Task: estimate the LAK result for rock salt TaN.
Answer: electronic density of states near the Fermi level (within about 0.4 eV) 0.379 states/eV per atom

Q: What does LDA give for MnNbS4 (Amm2)?
A: The electronic density of states near the Fermi level (within about 0.4 eV) is 0.575 states/eV per atom and the largest local spin magnetic moment μ_spin is 2.067 Bohr magnetons.

Task: estimate the PBEsol result for Al8Cu2PtRu (C2, no. 5) (under biaxial strain of +1% in the (001) plane, other dimensions fixed).
Answer: electronic density of states near the Fermi level (within about 0.4 eV) 0.459 states/eV per atom

Q: What does SCAN give for Co4NiMgO8 (F-43m, no. 216)?
A: The electronic density of states near the Fermi level (within about 0.4 eV) is 0.273 states/eV per atom, the degree of spin polarisation around EF is -99.97 % and the largest local spin magnetic moment μ_spin is 1.569 Bohr magnetons.

Q: What does PBEsol give for NiCdAg3Se4 (P-43m, no. 215) (ferromagnetic (111) sheets with alternating magnetization)?
A: The electronic density of states near the Fermi level (within about 0.4 eV) is 0.738 states/eV per atom and the largest local spin magnetic moment μ_spin is 0.645 Bohr magnetons.

Task: estimate the LDA result for W3TaSi8 (C2/m, no. 12) (uniaxial [100] strain of +1%).
Answer: electronic density of states near the Fermi level (within about 0.4 eV) 0.214 states/eV per atom

Q: What does PBE give for TaSi5C5Sn (P3, no. 143)?
A: The electronic density of states near the Fermi level (within about 0.4 eV) is 0.237 states/eV per atom.

Q: What does r2SCAN give for GeBiSbTe4 (C2/m, no. 12) (remark: doubtful: the average over energy may be far from the value at the Fermi level itself, and can even change the other way)?
A: The electronic density of states near the Fermi level (within about 0.4 eV) is 0.394 states/eV per atom.